[r2SCAN] Sn3Br4I2 [P-3m1]: calculated smallest direct gap = 2.120 eV
[HSE06] BeCaNH [P3m1]: calculated smallest direct gap = 3.670 eV, arithmetic mean of the Voigt and Reuss shear moduli = 52.17 GPa, Hill-averaged Young's modulus = 130.8 GPa, single-crystal elastic constant C11 = 182.0 GPa, single-crystal elastic constant C12 = 104.9 GPa, single-crystal elastic constant C13 = 47.92 GPa
[rVV10] C10H10O4S2 [P-1], at a pressure of 4 GPa: calculated smallest direct gap = 2.768 eV
[SCAN] Al5InP2As4 [P3m1], at a pressure of 2 GPa: calculated smallest direct gap = 1.638 eV
[TM] Cd6MgSe5Te2 [R3m]: calculated smallest direct gap = 0.319 eV
[HSE06+D3(BJ)] C14H14N4O6 [P-1], +3% uniaxial strain parallel to [100]: calculated smallest direct gap = 3.610 eV
[HSE06] Be4RbAs3 [P4/mmm], in the CsBe4As3 lattice: calculated smallest direct gap = 1.508 eV, hole eff. mass (directional harmonic avg.) = 0.277 m₀
[PBEsol] Al2GaSb3 [P3m1]: calculated smallest direct gap = 0.439 eV
[HSE06] Al3In3P2As4 [P3m1], -0.75% equibiaxial strain in (0001): calculated smallest direct gap = 1.384 eV, hole eff. mass (directional harmonic avg.) = 0.232 m₀, energy difference ΔE with respect to the unstrained lattice = 1.327 meV per atom, average in-plane stress (tensile positive) = -1.144 GPa
[MS-PBEl] TiSnZrS6 [P-31c], on the lattice of TiSnPtS6: calculated smallest direct gap = 1.081 eV
[LAK] TlSrO6I [P312]: calculated smallest direct gap = 2.443 eV
[r²SCAN+D3(BJ)] C10H14O4Pt [P-1]: calculated smallest direct gap = 2.731 eV
[HSE06] TeSe3O [P1], [010] axis strained by +4.5%, remaining dimensions unchanged: calculated smallest direct gap = 1.941 eV
[HSE06] Zn5Be2S7 [R3m]: calculated smallest direct gap = 3.701 eV, hole eff. mass (directional harmonic avg.) = 0.549 m₀
[HLE16] CS2 [P42/mnm], at a pressure of 4 GPa: calculated smallest direct gap = 2.897 eV
[HSE06] Ca3GeSe4 [P4/mmm]: calculated smallest direct gap = 1.431 eV